First-principles data

HSE06 run on Cd3MgZn2Se5Te (Cm) finished: mixing energy relative to Cd3Zn3Se5Te and Cd3Mg3Se5Te in the Cm structure = -7.933 meV per atom
HSE06 run on monoclinic Cd3Mg2ZnSe5Te (Cm, #8) finished: mixing energy relative to Cd3Zn3Se5Te and Cd3Mg3Se5Te in the Cm structure = 9.129 meV per atom